r2SCAN + spin-orbit coupling gives Fe7Ni2 (P-3m1, No. 164) a magnetic anisotropy constant K of 0.11 MJ/m³, a magnetic anisotropy energy (MAE) of 0.0077 meV per magnetic atom, a magnetocrystalline anisotropy field μ₀H_A of 0.11 T, a magnetic hardness parameter κ of 0.15 and a theoretical (BH)_max of 203 kJ/m³. r²SCAN gives Hf2AuAl (Amm2, No. 38) a V_zz(Au) of 37.5 ×10²¹ V/m², a η of the EFG at Au of 0.05, an abs(C_Q) for Au of 496 MHz and a highest nuclear quadrupole resonance frequency of gold of 248 MHz. r²SCAN gives Ir-193 Mossbauer data on Nb2RuIr (P4/mmm, No. 123) a quadrupolar splitting for Ir of 1.58 mm/s, a V_zz(Ir) of 10.3 ×10²¹ V/m² and a η of the EFG at Ir of 0.00. r2SCAN with HSE06 band edges gives a vacant O site in Ba2Nb2O7 (Cmc2_1, No. 36) (on the 4a site, fractional coordinates 0, 0.3, 0.21) (remark: further charges may be stable) an E_c − ε(1+/2+) of 0.58 eV. r2SCAN+rVV10 gives AuZrTe2 (Amm2, No. 38) a V_zz(Au) of -7.14 ×10²¹ V/m², a η of the EFG at Au of 0.03, an abs(C_Q) for Au of 94.5 MHz and a highest nuclear quadrupole resonance frequency of gold of 47.3 MHz. r²SCAN gives CrCo2ZnC (P4/mmm, No. 123) an A_U of 0.80. r2SCAN+rVV10 with HSE06 band edges predicts that the BaCu2Se2(101)/Ge2Sb2Te5(0001) interface has a band offset VBM(BaCu2Se2) − VBM(Ge2Sb2Te5) of -0.11 eV and a band offset CBM(BaCu2Se2) − CBM(Ge2Sb2Te5) of 1.27 eV. r2SCAN+rVV10 predicts that the LiPd(10-10)/TbAs(100) interface (remark: the work of separation and contact potential missed their lab checks) has a work of separation of 1.89 J/m2 and a CPD of -0.82 eV.